First-principles data

Calculations on the dissociation step *BHN(CH$_3$)$_2$ → *N(CH$_3$)$_2$ + *BH on the (111) facet of Mo with r2SCAN+rVV10//rev-vdW-DF2 (remark: the same calculation in rev-vdW-DF2 missed its lab check) yield a forward activation barrier from the adsorbed reactant of 0.76 eV.
With rev-vdW-DF2, we obtain for conversion of the ring species cyclo[C(CH$_2$CH$_3$)(O)CHCHCHCHCH]* to cyclo[C(CH$_2$CH$_3$)(O)CHCCHCHCH]* with release of H* onto Ru(0001) (remark: this method missed its lab check) a forward activation barrier from the adsorbed reactant of 0.83 eV.